Simulation summary

With r2SCAN meta-GGA, we obtain for the (100) surface of YWN3 (Ama2) (5.6 Å film) a calculated smallest direct gap of 1.958 eV.

With HSE06 hybrid DFT, we obtain for a (11-20) slab of GaAl3P2As2 (P3m1) (d_slab = 5.9 Å) a calculated smallest direct gap of 1.784 eV.

With r2SCAN meta-GGA, we obtain for the (010) surface of Cu2HgGeS3Te (Cm) (4.0 Å film) a calculated smallest direct gap of 1.558 eV.

Calculations on a (010) slab of Pb5CdS6 (C2/m) (d_slab = 12.3 Å) with r2SCAN meta-GGA yield a calculated smallest direct gap of 1.685 eV.

With r2SCAN meta-GGA, we obtain for a (110) slab of In2PSb (I-42d) (d_slab = 8.8 Å) a calculated smallest direct gap of 1.319 eV.

Calculations on a (100) slab of La5PAs4 (Immm) (d_slab = 8.6 Å) with HSE03+SOC (remark: doubtful) yield a calculated smallest direct gap of 0.331 eV.

With HSE03, we obtain for a (11-20) slab of Cs5CuSb2 (R-3m) (d_slab = 12.7 Å) a calculated smallest direct gap of 0.583 eV.

Calculations on a (100) slab of CdIn2GeAs4 (I-42m) (d_slab = 9.0 Å) with HSE06 hybrid DFT yield a calculated smallest direct gap of 0.947 eV.

With HISS, we obtain for the (100) surface of KAg2PSe4 (I-42m) (10.3 Å film) a calculated smallest direct gap of 2.382 eV.

Calculations on a (001) slab of barium metatitanate (BaTiO3) (P21/m) (d_slab = 18.9 Å) with HISS yield a calculated smallest direct gap of 6.051 eV. Measurements on bulk BaTiO3 (P4mm) find a smallest direct gap of 3.05 eV (298 K, optical absorption).

Calculations on a (100) slab of InAlS2 (C2) (d_slab = 20.0 Å) with mBEEF yield a calculated smallest direct gap of 1.369 eV.

With r²SCAN+D3(BJ), we obtain for a 2D slab of cadmium dibromide (CdBr2) (R-3m) (4L) a calculated smallest direct gap of 3.605 eV.